First-principles data

We ran transition-state theory on HSE06-D3(BJ)//r2SCAN+rVV10 on the etch step (*GeH)(*Si)2SiF + HF(g) + H2O(g) → (*Si)2SiF2 + *GeH2 + H2O(g) (HF breaking the Si-Ge dimer bond, with H2O as the proton's relay) on H-terminated Si$_{0.5}$Ge$_{0.5}$(100)-(2×1) with one H per dimer atom (at the Si that starts bonded to F at 1.62, Si at 2.35, Si at 2.36 and Ge at 2.46 Å, whose 2.46 Å bond breaks, 1.22 nm² cell) (remark: r2SCAN+rVV10 missed its lab check on barriers; one random arrangement of the alloy) and found that its base-10 logarithm of the first-order rate constant in s⁻¹ for reaction of the adsorbed reactant at 25 °C is -3.2, its base-10 logarithm of the first-order rate constant in s⁻¹ for reaction of the adsorbed reactant at 250 °C is 2.8 and its base-10 logarithm of the first-order rate constant in s⁻¹ for reaction of the adsorbed reactant at 600 °C is 5.9.
When the reaction O-GaMe2* + NH2 → O-GaMe(CH2)* + NH3 (hydrogen abstraction by a radical; following O-H* + GaMe3 → O-GaMe2* + CH4; the grafted Ga is bonded to one O and one OH of the surface) on hydroxylated α-cristobalite SiO$_2$(101) (single silanols, 4.9 OH/nm²) (1.63 nm² cell) is calculated with transition-state theory on r2SCAN+rVV10 (remark: not checked against measurements; a lower path may exist; depends by tenths of an eV on whether the radical is hydrogen-bonded; depends on whether the radical takes a hydrogen bond), the log10 of the first-order rate constant in s⁻¹ for barrier crossing from the adsorbed state at 300 °C is 7.5 and the log10 of the first-order rate constant in s⁻¹ for barrier crossing from the adsorbed state at 400 °C is 8.2.